Calculated properties

[GGA-PBEsol] GaAgMgSe₃ in Cm: bulk modulus B_0 = 54 GPa
[r²SCAN] Al₄Pt₃MnY₂ in C222, Cd atom occupying an Al lattice site (site 2 of 3), 1 in every 12 substituted: energy of substitution = 1.54 eV